DFT results

Q: What does LAK on r²SCAN geometries give for a Zn atom (neighbours O at 1.92, 1.94, 2.01 and 2.04 Å; nearest metal Ga at 3.24 Å; 2.35 Å from the defect) at an O vacancy (charge +2; the missing O was bonded to 1 In, 1 Ga and 2 Zn; nearest metals Zn at 2.2 Å, Zn at 2.4 Å, In at 2.4 Å, Ga at 3.0 Å and In at 3.6 Å) in amorphous InGaZnO4 (a-InGaZnO4) (remark: such values missed their lab check; a learned potential made the glass; includes a lasting rearrangement of the glass)?
A: The ⁶⁷Zn quadrupole coupling C_Q (eQV_zz/h) is 31.5 MHz and the asymmetry ηQ of the quadrupole coupling tensor is 0.27.